DFT results

[LDA] Cd2ZnTe3 [P3m1], (11-20) surface, 4.6 Å film (remark: doubtful: it includes the strain energy of another functional's geometry): surface energy = 0.37 J m⁻²
[GGA-PBE] SnSi [I-4m2], (100) surface, 10.7 Å film: surface energy = 0.55 J m⁻²
[PBE+D3(BJ)] LaAgOS [P4/nmm], (100) surface, 4.1 Å film (remark: doubtful: it includes the strain energy of another functional's geometry): surface energy = 0.94 J m⁻²
[LDA] cubic Cs2SnCl6 (cesium tin(IV) chloride) [Fm-3m, #225], (1 1 1) surface, 5.8 Å slab: surface energy = 0.12 J m⁻²
[r²SCAN] monoclinic Ti3CN2 [C2/m, #12], (1 0 0) surface, 13.5 Å slab: surface energy = 3.49 J m⁻²
[GGA-PBE] orthorhombic HfZr2CN2 [Immm, #71], (0 1 0) surface, 4.6 Å slab: surface energy = 1.60 J m⁻²
[SevenNet-l3i5 (machine-learned potential)] orthorhombic MoPt2 [Immm, #71], (0 0 1) surface, 8.4 Å slab: surface energy = 2.00 J m⁻²
[r²SCAN] orthorhombic Ga2AlAs3 [Imm2, #44], (0 1 0) surface, 18.1 Å slab: surface energy = 0.70 J m⁻²
[GGA-PBE] testibiopalladite (PdSbTe), (0 0 1) surface, 6.6 Å slab: surface energy = 0.42 J m⁻²
[PET-OMat-S (machine-learned potential)] CrSi [P213], (001) surface, 6.8 Å film: surface energy = 2.16 J m⁻²
[MEAM (force field)] monoclinic PtNi6 [C2/m, #12], (1 0 0) surface, 15.0 Å slab: surface energy = 1.75 J m⁻²
[r2SCAN+D3(BJ)] 3C-aluminum nitride, (1 1 0) surface, 9.3 Å slab (remark: doubtful: it includes the strain energy of another functional's geometry): surface energy = 2.80 J m⁻²
[GGA-PBEsol] cubic CoFe [Pm-3m, #221], (1 1 0) surface, 11.6 Å slab (remark: doubtful: the cells may differ in a second way, such as a distortion that only some of them made, so their differences needn't come from the stated change): surface energy = 1.50 J m⁻²
[SevenNet-l3i5 (machine-learned potential)] orthorhombic CrNb2CN2 [Immm, #71], (0 0 1) surface, 18.4 Å slab: surface energy = 1.87 J m⁻²
[GGA-PBEsol] galena (lead(II) sulfide) [Fm-3m, #225], (0 0 1) surface, 15.0 Å slab: surface energy = 0.28 J m⁻²
[GGA-PBE] dhcp potassium metal [P63/mmc, #194], (10-10) surface, 12.2 Å slab: surface energy = 0.11 J m⁻²; vs experiment: K (bcc, Im-3m): mean surface energy = 0.149 J/m²
[PBE+D3(BJ)] InGaP2 [Pmn21], (110) surface, 3.6 Å film (remark: doubtful: it includes the strain energy of another functional's geometry): surface energy = 0.89 J m⁻²
[PET-OMAD-S (machine-learned potential)] orthorhombic Ni3Sn [Pmmn, #59], (1 0 0) surface, 6.3 Å slab: surface energy = 1.56 J m⁻²
[r²SCAN] cotunnite (lead(II) chloride), (0 1 0) surface, 6.7 Å slab: surface energy = 0.21 J m⁻²
[GGA-PBE] tetragonal WGeSi [I4mm, #107], (1 1 0) surface, 7.0 Å slab: surface energy = 1.91 J m⁻²
[LDA] monoclinic ordered Na0.5Li0.5S [C2/m, #12], (0 1 0) surface, 6.9 Å slab (remark: doubtful: it includes the strain energy of another functional's geometry): surface energy = 0.63 J m⁻²
[LDA (VWN)] bcc indium, (1 1 0) surface, 10.7 Å slab (remark: doubtful: it includes the strain energy of another functional's geometry): surface energy = 0.46 J m⁻²; vs experiment: In (I4/mmm): mean surface energy = 0.63 J/m² (generally measured just below the melting point)
[SevenNet-0 (machine-learned potential)] orthorhombic Mg3NiC4 [Immm, #71], (0 1 0) surface, 6.5 Å slab: surface energy = 1.00 J m⁻²
[PET-MAD-S 1.6 (machine-learned potential)] rhombohedral PbSnSeTe [R3m, #160], (11-20) surface, 8.9 Å slab: surface energy = 0.23 J m⁻²